DFT results

At the DFT (r2SCAN) level, wolframite-type ScTaO4 (P2/c) shows a lowest optical phonon at the zone centre (negative if imaginary) of 115.6 cm⁻¹, a mean lattice thermal conductivity at 300 K of 9.431 W/(m K) and a mean lattice thermal conductivity at 300 K with a single isotope of each element of 9.435 W/(m K). According to hybrid DFT (HSE06), TaNb₅ (Cmmm) has a lowest optical phonon at the zone centre (negative if imaginary) of 111.0 cm⁻¹. According to DFT (LDA), GePTe₃ (R-3) (ε_biax = -3% in the (0001) plane) has a lowest optical phonon at the zone centre (negative if imaginary) of 54.18 cm⁻¹. At the HISS+SOC level, HfNiCuIn (F-43m) shows a lowest optical phonon at the zone centre (negative if imaginary) of 133.7 cm⁻¹.